First-principles data

We ran DFT-PBE on ordered SnSe0.5Te0.5 in R-3m and found that its volume is 30 A^3/atom. We ran DFT-PBE on Hf3SnS8 in P-4m2 and found that its volume is 21 A^3/atom.